DFT results

## low-density amorphous InGaZnO₄ (5.24 g/cm³), Ga atom (neighbours O at 1.81, 1.81, 1.86 and 1.88 Å; nearest metal Zn at 2.79 Å; 2.4 Å from the defect) at interstitial H (charge +1; as a hydroxyl; nearest metals Ga at 2.4 Å, In at 2.6 Å, Zn at 2.7 Å, Ga at 2.9 Å and Zn at 3.4 Å)
LAK ΔSCF on r2SCAN geometries results
remark: not checked against measurements; a learned potential made the glass; without the cell's charged background, about 0.2 eV higher per unit of positive charge
Ga 2p core-level binding energy shift relative to the Ga average in the defect-free film: 0.50 eV

## amorphous indium gallium zinc oxide with an atomic ratio of In:Ga:Zn = 1:2:1, Ga atom (with a share of the trapped electrons; neighbours O at 1.90, 1.98 and 2.07 Å; nearest metal Zn at 2.58 Å; 1.57 Å from the defect) at an O vacancy holding one H (charge -1; as H on metal; the missing O was bonded to 1 In, 1 Ga and 1 Zn; nearest metals Ga at 1.6 Å, Zn at 1.7 Å, In at 2.5 Å, Zn at 3.2 Å and Ga at 3.2 Å)
HSE06 ΔSCF on r2SCAN geometries results
remark: not checked against measurements; a learned potential made the glass; metals trap two of the electrons, and in HSE06 such forms are almost never as stable as charge +1; without the cell's charged background, about 0.2 eV higher per unit of positive charge
Ga 2p core-level binding energy shift relative to the Ga average in the defect-free film: -0.58 eV

## amorphous In-Ga oxide (In:Ga = 1:5), Ga atom (neighbours O at 1.86, 1.88 and 1.92 Å; H at 1.54 Å; nearest metal Ga at 3.16 Å; 1.54 Å from the defect) at an O vacancy holding one H (charge -1; as H on metal; the missing O was bonded to 1 In and 2 Ga; nearest metals Ga at 1.7 Å, In at 1.9 Å, Ga at 2.1 Å, Ga at 3.1 Å and Ga at 3.6 Å)
LAK ΔSCF on r2SCAN geometries results
remark: not checked against measurements; a learned potential made the glass; metals trap two of the electrons, and in HSE06 such forms are almost never as stable as charge +1; without the cell's charged background, about 0.2 eV higher per unit of positive charge
Ga 2p core-level binding energy shift relative to the Ga average in the defect-free film: -0.26 eV

## Ga₂O₃ in the amorphous state, Ga atom (with a share of the trapped electrons; neighbours O at 1.91, 1.91 and 1.94 Å; nearest metal Ga at 2.45 Å; 1.66 Å from the defect) at an O vacancy holding one H (charge -1; as H on metal; the missing O was bonded to 3 Ga; nearest metals Ga at 1.5 Å, Ga at 1.7 Å, Ga at 2.0 Å, Ga at 3.1 Å and Ga at 3.3 Å)
LAK ΔSCF on r2SCAN geometries results
remark: not checked against measurements; a learned potential made the glass; metals trap two of the electrons; without the cell's charged background, about 0.2 eV higher per unit of positive charge
Ga 2p core-level binding energy shift relative to the Ga average in the defect-free film: -0.73 eV